First-principles data

When a freestanding ZnO thin film with (11-20) orientation and 10 cation layers derived from the wurtzite structure (P63mc) (with 1 HF taken up on each face per 29 Å² cell) is calculated with one-shot HSE06 on r2SCAN+rVV10 orbitals and geometries (remark: this method missed its lab check; sensitive to the arrangement of H; the k-mesh can miss a band edge), the ionization energy from the bulk VBM averaged over both surfaces is 8.18 eV.
We ran r2SCAN+rVV10 on a 4-atom Ir cluster on α-cristobalite SiO2(101) with 2.4 OSiMe3 and 2.4 OH per nm² (lowest form found, unreacted with the surface) (remark: this method missed its lab check; may include a change of the surface itself; an atom lies within the surface; rests on an intact structure that is metastable against reacting with the surface; the flat form isn't level) and found that its −E_form per atom of the adsorbed cluster, relative to isolated adatoms (positive = stable) is 2.08 eV, its detachment energy of one atom to an isolated adatom is 2.89 eV, its energy per atom relative to the bulk metal is 3.66 eV, its cluster binding energy per atom with respect to atoms in vacuum (> 0 if bound) is 3.92 eV and its energy to split into supported clusters of 2 and 2 atoms is 4.29 eV.
When a C atom (bonded to 2 H, N and C) of intact adsorbed BuNH2 on amorphous HfO2 with 6.7 OH per nm² (coverage 0.84 per nm²) is calculated with r2SCAN+rVV10 (remark: one small patch, and a learned potential made the glass), the distance from C to its nearest bonded H neighbour is 1.09 Å, the longest C–H bond is 1.10 Å, the C-N bond distance is 1.48 Å, the bond length d(C-C) is 1.52 Å and the height h above the top non-H atom of the adsorbate-free slab is -0.8 Å.
We ran DD-PBE0 on amorphous InGaZnO4 with one added water molecule (intact or forming two hydroxyl groups) (at a site beside a void where it rests at charge 0 as two hydroxyls, with O bonded to In at 2.15 Å, In at 2.25 Å, Ga at 2.27 Å, and O bonded to Zn at 2.05 Å, Zn at 2.12 Å, In at 2.38 Å, Fermi level at the conduction band minimum, against water vapour) (remark: a learned potential made the glass; not checked against measurements, and a related check on crystals missed; without dispersion; one site in one model) and found that its formation energy in charge state 0 is -0.34 eV.
When an isolated pair of neutral Si and Ag atoms (lowest electronic state found) is calculated with scalar-relativistic r2SCAN, the gap from the lowest to the next electron configuration found with the atoms 1.4 Å apart is 0.18 eV, the gap from the lowest to the next electron configuration found with the atoms 1.6 Å apart is 0.14 eV, the gap from the lowest to the next electron configuration found with the atoms 1.8 Å apart is 0.33 eV, the gap from the lowest to the next electron configuration found with the atoms 2 Å apart is 0.45 eV and the gap from the lowest to the next electron configuration found with the atoms 2.2 Å apart is 0.51 eV.
When HfO2 (polar orthorhombic, No. 29) doped with Gd on 3.12% of cation sites and F on 1.56% of anion sites (stress-free, one quasi-random Hf31GdO63F cell) is calculated with HSE06 on r2SCAN+rVV10 geometries (remark: not checked against measurements; 4f levels left out), the theoretical band gap (counting any defect levels) is 6.11 eV.
We ran DD-RSH-CAM on manganese substituting for zirconium (Mn_Zr) in tetragonal ZrO2 (remark: less sure for a partly filled d or f shell; this method missed its lab check) and found that its E(−2/−3) - E_VBM is 6.34 eV and its E_CBM - E(−2/−3) is 0.32 eV.
When V_N near the interfaces of SiO2 on polar-terminated GaN (1.3 Å into the GaN from interface 1, the Ga face, (0001), of GaN against SiO2, total charge +2, reaction: H in the N vacancy → the vacancy + H on a nearby anion) is calculated with hybrid DFT (HSE06) (remark: one path at one site in one model; not checked against measurements), the Ea,fwd is 1.33 eV, the energy of the transition state relative to the final state is 1.84 eV and the reaction energy is -0.51 eV.
When Si(CH3)3(OC(CH3)(CHC(CH3)(O)))* dissociation to CH3* + Si(CH3)2(OC(CH3)(CHC(CH3)(O)))* on the (111) facet of iridium is calculated with rev-vdW-DF2 (remark: not checked against measurements), the energy change of the surface reaction, each species adsorbed on its own is -0.77 eV.
We ran transition-state theory with Eckart tunneling on PBE0-D3(BJ)//ωB97X-D3(BJ) on the gas-phase reaction WO2Cl2 + HCOOH → WO2(HCOO)Cl + HCl (remark: the same calculation in ωB97M-V missed its lab check on rates; a lower saddle may exist) and found that its log10 of the high-pressure-limit rate constant (cm³ molecule⁻¹ s⁻¹) at 100 °C is -19.2, its log10 of the high-pressure-limit rate constant (cm³ molecule⁻¹ s⁻¹) at 200 °C is -18.1, its log10 of the high-pressure-limit rate constant (cm³ molecule⁻¹ s⁻¹) at 300 °C is -17.4 and its log10 of the high-pressure-limit rate constant (cm³ molecule⁻¹ s⁻¹) at 400 °C is -16.8.
We ran r2SCAN+rVV10 on pseudomorphic Pt/Pd(110) and found that its biaxial coherency strain relative to the film's own unstrained face-centered cubic (110) plane (positive in tension) is -0.9 %.
We ran r2SCAN+rVV10 on the etch step (*Ge)2Si(OH)2 + H2O(g) → (*Ge)Si(OH)3 + *GeH (H2O breaking the Si-Ge back bond; once the site has reacted with 1 H2O) on Si0.5Ge0.5(100)-(2×1), with one H on each dimer atom (at the Si that starts bonded to O at 1.64, O at 1.65, Ge at 2.38 and Ge at 2.39 Å, whose 2.38 Å bond breaks, 1.22 nm² cell) (remark: this method missed its lab check on barriers; one random arrangement of the alloy) and found that its energy barrier from the adsorbed reactants to the transition state is 1.11 eV, its transition-state energy relative to the separated reactants is 0.60 eV and its backward activation energy Ea,b is 1.37 eV.
We ran detailed balance with unit sticking on r2SCAN+rVV10//rev-vdW-DF2 on IrF5 adsorbed on Al/Ir-terminated IrAl(110) (remark: the same calculation in rev-vdW-DF2 missed its lab check on binding energies; some starts fell apart, so it may be short-lived) and found that its log10 k_des(200 °C) in s⁻¹ is -46.5, its log10 k_des(300 °C) in s⁻¹ is -35.0 and its log10 k_des(400 °C) in s⁻¹ is -27.1.
When a single Cu adatom at a B step (with a triangular microfacet) of Al(111) is calculated with r2SCAN+rVV10, the nearest-neighbor Al distance at the step foot is 2.36 Å and the Hirshfeld spin moment, absolute value, at the step's foot is 0.00 μB.
When the gas-phase dissociation PMe2(OSiMe3)⁺ → PMe(OSiMe3)⁺ + CH3 is calculated with ωB97M-V//ωB97X-D3(BJ) (remark: not checked against measurements), the fragmentation energy at 0 K is 2.36 eV.
We ran RPBE on atomic H adsorbed on bare CoSi2(111), ending in a Si-Co-Si trilayer (coverage 0.91 per nm²) (remark: not checked against measurements) and found that its adsorption energy E_ads (negative = exothermic) is -2.64 eV and its binding energy relative to ½ H2 (negative = more stable than ½ H2) is -0.35 eV.
We ran optB88-vdW//rev-vdW-DF2 on Ti(CH3)Cl3* + H* → TiCl3* + CH4* on γ-TiAl(110) (Al termination) (remark: this method puts whole depositions too far uphill) and found that its energy change of the surface reaction, each species adsorbed on its own is 0.29 eV.
We ran r2SCAN+rVV10//rev-vdW-DF2 on NH3 adsorbed on Al-terminated Al3Ti(110) (remark: the same calculation in rev-vdW-DF2 missed its lab check) and found that its E_ads (negative if bound) is -0.92 eV.
When monoclinic (P21/c) Hf0.5Zr0.5O2 with Gd on 6.25% of the cation sites and compensating vacancies on 1.56% of the O sites (clamped to the polar phase's (001) plane at -2% biaxial strain, in its own lowest orientation, one quasi-random Hf15Zr15Gd2O63 cell) is calculated with r2SCAN+rVV10 (remark: not checked against measurements), the energy relative to the polar orthorhombic Pca2_1 film is -7.9 meV per formula unit.
We ran ωB97X-D3(BJ) on the gas-phase silylation MoO2I2 + Si2H6 → MoO2(SiH3)I + SiH3I and found that its reacting Mo-I bond length in reactant 1 is 2.57 Å, its Mo–I Mayer bond order in the first reactant (reacting bond) is 1.12, its Hirshfeld charge of Mo in the first reactant is 0.75 e, its Si-Si bond length (reacting bond, second reactant) is 2.33 Å, its Mayer bond order of the reacting Si–Si bond in the second reactant is 0.95 and its Hirshfeld charge of the reacting Si atom in the second reactant is 0.2 e.
We ran r2SCAN ΔSCF on bismuth substituting for silicon (Bi_Si) in sinoite (Si2N2O) (charge +1, atom: O with 1 Si at 1.66 Å and 1 Bi at 1.99 Å, 2.0 Å from the defect) (remark: such values missed their lab check) and found that its initial-state term of ΔEB(O 1s) (defective minus perfect crystal) is 1.57 eV.
We ran transition-state theory on r2SCAN+rVV10 on the reaction Si-O + H2 → Si-H + H-O of one molecule with one Si-O bond in Si27C18O45H54 model of porous organosilicate glass (SiCOH) with two methyls for every three silicon atoms (at one 1.62 Å bond picked for a low transition state, with the attacked Si bonded to 3 O and 1 C, and the leaving O to 2 Si at an angle of 136° to the bond) (remark: not checked against measurements; the glass is a bond-switching model; no tunnelling or back reaction) and found that its log10(A/s⁻¹) at 900 °C (ZPE term included in A) is 9.2.
We ran optB88-vdW//rev-vdW-DF2 on adsorbed HI + adsorbed Br → adsorbed HBr + adsorbed I over W(110) (remark: not checked against measurements) and found that its energy change of the surface reaction, each species adsorbed on its own is 0.07 eV.
We ran ωB97M-V/SMD//B3LYP-D4 with no outer waters on [ZrF2(H2O)6]²⁺ dissolved in water (dodecahedral, singlet) and found that its IAO net charge q(Zr) is 1.87 e, its IAO charge per coordinated F (avg.) is -0.54 e, its average net charge per water ligand from IAO population analysis is 0.20 e and its highest IAO charge on any H atom is 0.447 e.
We ran transition-state theory on optB88-vdW//r2SCAN+rVV10 on (ethylcyclopentadienyl)(pyrrolyl)ruthenium adsorbed on amorphous TiO2 surface with an OH density of 4.1 nm⁻² (1.46 nm² cell) (remark: not checked against measurements; one patch of a glass that a learned potential made) and found that its Arrhenius activation energy of molecular desorption at 250 °C is 1.72 eV, its log10[k_des,mol (s⁻¹)] at 150 °C is -1.6, its log10[k_des,mol (s⁻¹)] at 250 °C is 2.3, its log10[k_des,mol (s⁻¹)] at 350 °C is 5.0 and its log10[k_des,mol (s⁻¹)] at 450 °C is 6.9.
We ran r2SCAN+rVV10 on an unsupported (001) nanosheet comprising 8 cationic layers of orthorhombic Pca21-Hf0.5Zr0.5O2 (polar axis c, Hf and Zr in alternate planes, with 2 H2O taken up on each face and 1 × (H⁺ taken off on the positive face and H⁺ added on the negative face) per 26 Å² cell) (remark: not checked against measurements) and found that its interlayer relaxation between cation layers 1 and 2 relative to the bulk (numbered from the positive polar surface) is -0.2 %, its interlayer relaxation between cation layers 2 and 3 relative to the bulk (numbered from the positive polar surface) is -0.5 %, its interlayer relaxation between cation layers 3 and 4 relative to the bulk (numbered from the positive polar surface) is -0.1 %, its interlayer relaxation between cation layers 4 and 5 relative to the bulk (numbered from the positive polar surface) is -0.1 %, its interlayer relaxation between cation layers 5 and 6 relative to the bulk (numbered from the positive polar surface) is -0.1 % and its interlayer relaxation between cation layers 6 and 7 relative to the bulk (numbered from the positive polar surface) is 0.2 %.
When an isolated pair of neutral Sr and W atoms (lowest electronic state found, classical scattering by the repulsive part of the potential, by centre-of-mass energy) is calculated with scalar-relativistic PBE0 (remark: not checked against measurements), the momentum-transfer cross section at 100 eV is 5.03 Å², the momentum-transfer cross section at 300 eV is 3.25 Å², the momentum-transfer cross section at 1000 eV is 1.85 Å² and the momentum-transfer cross section at 3000 eV is 1.02 Å².
When scandium substituting for calcium (Sc_Ca) in fluorite CaF2 is calculated with hybrid DFT (HSE06) (remark: a charge may not be stable; this method missed its lab check), the lowest stable net charge is -2 e.
When a single N-for-O substitution in an amorphous oxide with cation composition In:Ga:Zn = 2:1:2 (at an O site originally bonded to Ga at 1.80 Å, Zn at 1.96 Å, In at 2.10 Å, Fermi level at the conduction band minimum, against ½N2 and ½O2) is calculated with HSE06 (relaxed in HSE06) (remark: a learned potential made the glass; not checked against measurements, and a related check on crystals missed; one site in one model), the formation energy in charge state +1 is 5.92 eV, the formation energy in charge state 0 is 4.71 eV and the formation energy in charge state -1 is 4.17 eV.
When Ce-doped β-Ga2O3 (C2/m, 4.17% of Ga sites substituted, 1.6×10²¹ cm⁻³) (periodic array of neutral dopants, site beside 6 O, at the undoped r2SCAN lattice, site symmetry m, no spin-orbit coupling) is calculated with DFT (r2SCAN) (remark: not checked against measurements; dopant states pin the Fermi level, so the carrier count is an estimate), the M_tot per dopant is 0.81 μB, the local spin moment m_Ce is 0.74 μB and the magnetic moment on the atoms neighboring Ce is -0.04 μB.
When gaseous WO3 (10 Pa in 100 Pa of N2) is calculated with unimolecular rate theory on PBE0-D3(BJ) (remark: the same calculation in ωB97M-V missed its lab check on main-group rates; the fastest channel needs a change of spin, so may be far slower), the log₁₀ k_uni,tot (s⁻¹), upper bound for one-step decomposition at T = 100 °C is -67.3, the log₁₀ k_uni,tot (s⁻¹), upper bound for one-step decomposition at T = 200 °C is -50.3, the log₁₀ k_uni,tot (s⁻¹), upper bound for one-step decomposition at T = 300 °C is -39.3 and the log₁₀ k_uni,tot (s⁻¹), upper bound for one-step decomposition at T = 400 °C is -31.6.
We ran rev-vdW-DF2 on MoO2Cl adsorbed on Mo/Si-terminated tetragonal MoSi2(110) (remark: this method missed its lab check on binding energies) and found that its harmonic ΔG_ads at 200 °C, 10 Pa is -3.01 eV, its harmonic ΔG_ads at 300 °C, 10 Pa is -2.71 eV and its harmonic ΔG_ads at 400 °C, 10 Pa is -2.42 eV.